Simulation summary

PET-OMat-S (machine-learned potential) predicts that CGe4Sn (I-4m2) (remark: doubtful: the cell is unstable against strain in DFT) has an isotropic shear modulus μ (Hill approximation) of 31.72 GPa, a VRH Young's modulus of 82.15 GPa, an elastic stiffness constant C11 of 104.3 GPa, an elastic stiffness constant C12 of 48.15 GPa, an elastic stiffness constant C13 of 48.73 GPa and an elastic stiffness constant C33 of 101.4 GPa.

PET-OMat-S (machine-learned potential) gives ordered Sr0.5Ca0.5O (R-3m) an isotropic shear modulus μ (Hill approximation) of 61.00 GPa, a VRH Young's modulus of 150.0 GPa, an elastic stiffness constant C11 of 171.3 GPa, an elastic stiffness constant C12 of 53.79 GPa, an elastic stiffness constant C13 of 51.18 GPa and an elastic stiffness constant C33 of 176.5 GPa.

PBEsol gives Ga2MgSeTe3 (P1) an isotropic shear modulus μ (Hill approximation) of 16.10 GPa, a VRH Young's modulus of 40.98 GPa, a max. Γ phonon freq. (computed cell) of 269.2 1/cm, an enthalpy of mixing ΔH_mix from the I-4 end members MgGa2Te4 and MgGa2Se4 of 7.136 meV/atom, a Poisson's ratio (Hill) of 0.273 and a speed of sound (longitudinal, polycrystalline) of 3.217 km s⁻¹.

PET-OMAD-S (machine-learned potential) predicts that C2Mo2SiTi (P63/mmc) has an isotropic shear modulus μ (Hill approximation) of 125.2 GPa, a VRH Young's modulus of 318.9 GPa, an elastic stiffness constant C11 of 363.5 GPa, an elastic stiffness constant C12 of 144.4 GPa, an elastic stiffness constant C13 of 186.6 GPa and an elastic stiffness constant C33 of 357.3 GPa.

PET-MAD-S 1.6 (machine-learned potential) gives InNaTe2 (C2) an isotropic shear modulus μ (Hill approximation) of 11.09 GPa, a VRH Young's modulus of 28.55 GPa, a Poisson's ratio (Hill) of 0.287, a speed of sound (longitudinal, polycrystalline) of 2.748 km s⁻¹, an aggregate shear-wave velocity VS of 1.501 km s⁻¹ and a Debye temperature (elastic) of 155.1 K.

LDA predicts that Cu2CrS4 (P-42m) has an isotropic shear modulus μ (Hill approximation) of 17.62 GPa, a VRH Young's modulus of 45.78 GPa, an elastic stiffness constant C11 of 132.4 GPa, an elastic stiffness constant C12 of 19.56 GPa and an elastic stiffness constant C13 of 11.34 GPa.

PBEsol gives ordered Cd0.4Hg0.4Zn0.2Te (Imm2) an isotropic shear modulus μ (Hill approximation) of 15.41 GPa, a VRH Young's modulus of 41.30 GPa, a Poisson's ratio (Hill) of 0.340, a speed of sound (longitudinal, polycrystalline) of 3.083 km s⁻¹, an aggregate shear-wave velocity VS of 1.517 km s⁻¹ and a Debye temperature (elastic) of 158.2 K.

PET-OMAD-S (machine-learned potential) predicts that Li3Lu2Pb3Pt3Sc (Imm2) has an isotropic shear modulus μ (Hill approximation) of 36.01 GPa, a VRH Young's modulus of 95.90 GPa, a Poisson's ratio (Hill) of 0.332, a speed of sound (longitudinal, polycrystalline) of 3.421 km s⁻¹, an aggregate shear-wave velocity VS of 1.717 km s⁻¹ and a Debye temperature (elastic) of 217.2 K.

PET-MAD-S 1.6 (machine-learned potential) predicts that Al2INaS3 (Cm) has an isotropic shear modulus μ (Hill approximation) of 10.20 GPa, a VRH Young's modulus of 27.24 GPa, a Poisson's ratio (Hill) of 0.335, a speed of sound (longitudinal, polycrystalline) of 3.914 km s⁻¹, an aggregate shear-wave velocity VS of 1.950 km s⁻¹ and a Debye temperature (elastic) of 218.4 K.

PET-MAD-S 1.6+D3(BJ) (machine-learned potential) gives FrCsTiCl6 (F-43m) an isotropic shear modulus μ (Hill approximation) of 9.43 GPa, a VRH Young's modulus of 24.33 GPa, a max. Γ phonon freq. (computed cell) of 323.6 1/cm, an enthalpy of mixing ΔH_mix from the Fm-3m end members Fr2TiCl6 and Cs2TiCl6 of -6.550 meV/atom, a Poisson's ratio (Hill) of 0.290 and a speed of sound (longitudinal, polycrystalline) of 2.866 km s⁻¹.

PET-MAD-S 1.6 (machine-learned potential) gives HfRu2Sb (P4/mmm) an isotropic shear modulus μ (Hill approximation) of 75.54 GPa, a VRH Young's modulus of 197.4 GPa, an elastic stiffness constant C11 of 243.1 GPa, an elastic stiffness constant C12 of 123.7 GPa, an elastic stiffness constant C13 of 134.3 GPa and an elastic stiffness constant C33 of 264.2 GPa.

PET-MAD-S 1.6 (machine-learned potential) predicts that CdGeIn2O6 (R-3) has an isotropic shear modulus μ (Hill approximation) of 73.69 GPa, a VRH Young's modulus of 190.6 GPa, an elastic stiffness constant C11 of 299.1 GPa, an elastic stiffness constant C12 of 136.6 GPa, an elastic stiffness constant C13 of 71.95 GPa and an elastic stiffness constant C33 of 243.8 GPa.